Computed values

r²SCAN gives B12 Ba1 La1 (P4/mmm) an ε<sub>2</sub> at 3 eV excluding the intraband (Drude) term of 5.4 and an ε<sub>2</sub> at 5 eV excluding the intraband (Drude) term of 8.3. r2SCAN+rVV10 gives GeSb4Se4 (P-3m1) an ε<sub>2</sub> at 0.5 eV excluding the intraband (Drude) term of 15, an ε<sub>2</sub> at 0.75 eV excluding the intraband (Drude) term of 16, an ε<sub>2</sub> at 1 eV excluding the intraband (Drude) term of 18, an ε<sub>2</sub> at 1.25 eV excluding the intraband (Drude) term of 18, an ε<sub>2</sub> at 1.5 eV excluding the intraband (Drude) term of 23 and an ε<sub>2</sub> at 2 eV excluding the intraband (Drude) term of 40. r²SCAN predicts that Ga1 S4 Y5 (I4/m) has an ε<sub>2</sub> at 3 eV excluding the intraband (Drude) term of 6.2 and an ε<sub>2</sub> at 5 eV excluding the intraband (Drude) term of 5.1. r²SCAN predicts that La3 Ni2 Pd1 Sn3 (P-62m) has an ε<sub>2</sub> at 3 eV excluding the intraband (Drude) term of 15 and an ε<sub>2</sub> at 5 eV excluding the intraband (Drude) term of 8.1. r²SCAN predicts that Au2 Hf1 Pd6 (P4<sub>2</sub>/mnm) has an ε<sub>2</sub> at 0.5 eV excluding the intraband (Drude) term of 51, an ε<sub>2</sub> at 0.75 eV excluding the intraband (Drude) term of 28, an ε<sub>2</sub> at 1 eV excluding the intraband (Drude) term of 25, an ε<sub>2</sub> at 1.25 eV excluding the intraband (Drude) term of 23, an ε<sub>2</sub> at 1.5 eV excluding the intraband (Drude) term of 24 and an ε<sub>2</sub> at 2 eV excluding the intraband (Drude) term of 21. r2SCAN+rVV10 gives Ba2Sr4Sb3F2 (I4/mmm) an ε<sub>2</sub> at 0.5 eV excluding the intraband (Drude) term of 2.3, an ε<sub>2</sub> at 0.75 eV excluding the intraband (Drude) term of 2.9, an ε<sub>2</sub> at 1 eV excluding the intraband (Drude) term of 6.4, an ε<sub>2</sub> at 1.25 eV excluding the intraband (Drude) term of 2.0, an ε<sub>2</sub> at 1.5 eV excluding the intraband (Drude) term of 1.7 and an ε<sub>2</sub> at 2 eV excluding the intraband (Drude) term of 2.0. r²SCAN predicts that Nb2 W1 (Fmmm) has an ε<sub>2</sub> at 3 eV excluding the intraband (Drude) term of 20 and an ε<sub>2</sub> at 5 eV excluding the intraband (Drude) term of 23. r²SCAN predicts that CaPd6Au5 (Immm) has an ε<sub>2</sub> at 3 eV excluding the intraband (Drude) term of 11 and an ε<sub>2</sub> at 5 eV excluding the intraband (Drude) term of 5.3. r²SCAN predicts that Co7 Zn1 (Fm-3m) has an ε<sub>2</sub> at 3 eV excluding the intraband (Drude) term of 16 and an ε<sub>2</sub> at 5 eV excluding the intraband (Drude) term of 5.0. r²SCAN predicts that Ge2 P1 Sc6 Se3 (C2/m) has an ε<sub>2</sub> at 3 eV excluding the intraband (Drude) term of 9.7 and an ε<sub>2</sub> at 5 eV excluding the intraband (Drude) term of 8.4. r2SCAN+rVV10 predicts that Cu1 Pt2 Te4 (Cmmm) has an ε<sub>2</sub> at 0.5 eV excluding the intraband (Drude) term of 31, an ε<sub>2</sub> at 0.75 eV excluding the intraband (Drude) term of 25, an ε<sub>2</sub> at 1 eV excluding the intraband (Drude) term of 21, an ε<sub>2</sub> at 1.25 eV excluding the intraband (Drude) term of 25, an ε<sub>2</sub> at 1.5 eV excluding the intraband (Drude) term of 23 and an ε<sub>2</sub> at 2 eV excluding the intraband (Drude) term of 16. r²SCAN gives Sr2PdPt3Al4 (P-4m2) an ε<sub>2</sub> at 3 eV excluding the intraband (Drude) term of 4.7 and an ε<sub>2</sub> at 5 eV excluding the intraband (Drude) term of 4.7.